Simulation summary

Task: estimate the HSE06 at r²SCAN's lattice result for the H–vacancy complex (H_i–Va_As) in zinc-blende GaAs in F-43m (q = 0, point group Cs) (remark: the cell may be too small).
Answer: bond length H-Ga (at the defect, 64-site cell, one k-point) 1.566 Å